With DFT (PBEsol), we obtain for trigonal YGa4BN6 (P3m1, no. 156) an atomic volume of 11.4 Å^3/atom.
With DFT (PBEsol), we obtain for orthorhombic Be2Mg2STe3 (Pmm2, no. 25) a lowest zone-center optical phonon frequency (negative if imaginary) of 35.20 cm-1, a mean electronic dielectric constant ε_∞ of 6.326 and a static refractive index n(0) averaged over directions of 2.515.
With r2SCAN meta-GGA, we obtain for tetragonal LaRu2SiAs (I4mm, no. 107) an atomic volume of 18.2 Å^3/atom.
With DFT (PBEsol), we obtain for orthorhombic AgTlTe (Pnma, no. 62) ((001) in-plane biaxial strain of +0.8%) a lowest zone-center optical phonon frequency (negative if imaginary) of 23.21 cm-1.